Calculated properties

[PET-MAD-S 1.6 (machine-learned potential)] monoclinic PtPdTe₂Se₂ (space group P2/m, No. 10), m/n superlattice, m = 1, n = 1: polycrystalline shear modulus in the Voigt-Reuss-Hill approximation = 24.60 GPa, Young's modulus (Voigt–Reuss–Hill average) = 62.50 GPa, frequency of the highest optical mode at Γ in the computed cell = 215.3 1/cm
[PET-OMat-S (machine-learned potential)] TaWN (space group P3m1), 3 + 3 superlattice: polycrystalline shear modulus in the Voigt-Reuss-Hill approximation = 53.59 GPa, Young's modulus (Voigt–Reuss–Hill average) = 151.2 GPa
[PET-MAD-S 1.6 (machine-learned potential)] YNbN2Se (space group P-6m2): polycrystalline shear modulus in the Voigt-Reuss-Hill approximation = 50.25 GPa, Young's modulus (Voigt–Reuss–Hill average) = 135.4 GPa, elastic modulus C11 = 220.5 GPa, elastic modulus C12 = 144.8 GPa, elastic modulus C13 = 90.25 GPa, elastic modulus C33 = 244.5 GPa
[PET-OMat-S (machine-learned potential)] HfZrTi2Si4 (space group P-1), 2 + 2 superlattice: polycrystalline shear modulus in the Voigt-Reuss-Hill approximation = 91.09 GPa, Young's modulus (Voigt–Reuss–Hill average) = 226.0 GPa, polycrystalline Poisson's ratio ν (Hill average) = 0.240, isotropic aggregate V_P = 6.614 km/s, shear sound speed (polycrystalline) = 3.866 km/s, Debye temperature from elastic constants = 503.7 K